cubic InGa₆AlN₈ in F4̄3m, no. 216 was studied in LDA, where its calculated widest gap near the Fermi level equals 1.599 eV and its calculated gap between filled and empty levels equals 1.599 eV. Within GGA-PBEsol, a (110) slab of orthorhombic RuWO₅ in Pmma, no. 51 (4.0 Å slab) is found to have a density of states within about 0.2 eV of the Fermi level of 0.419 states/eV per atom. Within rMS-RPBEl, cubic TaRuFeAl in F4̄3m, no. 216 is found to have a mean electron mass of 0.21 m_e. A (110) slab of orthorhombic SrCaAuAl in Amm2, no. 38 (7.8 Å slab) was studied in r2SCAN+D3(BJ)+SOC, where its density of states within about 0.2 eV of the Fermi level equals 0.691 states/eV per atom. Within r2SCAN+D3(BJ)-ATM, a neutral Cl vacancy in rhombohedral RbLi₂YCl₆ in R3̄, no. 148 (supercell size: 40 atoms) is found to have a net spin moment of the cell of 1 μB and a largest spin moment on one atom of 0.162 μB. tetragonal CaAu₂GaGe in P4/nmm, no. 129 was studied in GGA-PBEsol, where its energy of formation equals -0.5 eV/atom. Within PBEsol+DMFT, a (110) slab of cubic VMnRuZn in F4̄3m, no. 216 (6.2 Å slab) is found to have a largest lasting moment of a d shell in the paramagnet of 3.523 μB and a largest instantaneous moment of a d shell of 3.664 μB. Within HSE06+D3(BJ), a nanosheet of rhombohedral tin arsenide in R3m, no. 160 (number of layers: 3) is found to have a calculated smallest direct gap of 0.896 eV.